First-principles data

formula, space group, system, functional, remark, substitution energy E_sub [eV]
HfZrTi2N4, "P-1, no. 2", "Mo incorporated on the Ti sublattice (Mo_Ti), substituted fraction x = 1/8", DFT (PBEsol), -, 2.81
AlCu, "R-3m, no. 166", "Zn incorporated on the Al sublattice (Zn_Al), substituted fraction x = 1/16", PET-OMAD-S (machine-learned potential), -, 0.10
Cd3Hg3S5Se, "P3m1, no. 156", "Al incorporated on the Hg sublattice (Al_Hg) (site 2 of 3), substituted fraction x = 1/9", DFT (PBEsol), -, -1.59
ordered Ta0.5Nb0.5Co2, "F-43m, no. 216", "Zn incorporated on the Co sublattice (Zn_Co), substituted fraction x = 1/16", DFT (PBEsol), -, 0.26
LiRh2Si2, P4/mbm, "In substituting for Si, 1 in 12", DFT (PBE), -, 1.11
TaWMoN3, "P3m1, no. 156", "Na incorporated on the Ta sublattice (Na_Ta), substituted fraction x = 1/4", DFT (PBEsol), -, 1.39
C16 Zr2Ni, "I4/mcm, no. 140", "Ta incorporated on the Zr sublattice (Ta_Zr), substituted fraction x = 1/16", MACE-MPA-0 (machine-learned potential), -, 0.42
Si4Ge3C, "P-43m, no. 215", "P incorporated on the Ge sublattice (P_Ge), substituted fraction x = 1/12", DFT (PBEsol), -, -0.38
LaCl3, "P-3, no. 147", "Br incorporated on the Cl sublattice (Br_Cl), substituted fraction x = 1/18", SevenNet-0 (machine-learned potential), -, 0.50
KCl, "Pm-3m, no. 221", "Cs incorporated on the K sublattice (Cs_K), substituted fraction x = 1/16", DFT (PBEsol), doubtful: it includes the strain energy of another functional's geometry, -0.03
Ga2AlAs3, "P3m1, no. 156", "Ge incorporated on the As sublattice (Ge_As) (next to 3 Al and 1 Ga), substituted fraction x = 1/12", DFT (PBEsol), -, 1.55
B1 HfC, -, "Mn incorporated on the Hf sublattice (Mn_Hf), substituted fraction x = 1/16", MACE-MPA-0 (machine-learned potential), -, 3.88